With r2SCAN+rVV10, we obtain for a neutral S atom on C's site in C(111):H diamond (lateral cell area of 0.88 nm²) (remark: a carrier lies partly on the slab's underside; its electronic state is in doubt) an average S–host bond length in the fourth layer of 1.71 Å and a mean length of the S atom's bonds to the host (in the eighth atomic layer) of 1.71 Å.